First-principles data

hexagonal AgAl2Ni (P-6m2)
functional: PBE
mass density: 6.199 g cm⁻³
mean distance to the closest neighbouring atom: 2.555 Å
lattice parameter along the a axis: 2.884 Å
unit-cell parameter c: 8.202 Å
mean distance d_avg of the 12 nearest atoms from the Ni site: 2.674 Å